DFT results

Within PBEsol ΔSCF on r2SCAN+rVV10 geometries, an As atom (bonded to 3 H, and to Si of the surface) of intact adsorbed AsH3 on bare Si0.5Ge0.5(100), with buckled dimers (p(2×2)) (coverage 0.82 per nm²) (remark: its lab check passed, but had no case like this; one random arrangement of the alloy; its calibration, in a metal, may not carry over; at best metastable, as a reacted form is lower) is found to have an As 3d5/2 binding energy (referenced to the vacuum level of the adsorbate-free surface, calibrated to one measured line) of 48.24 eV.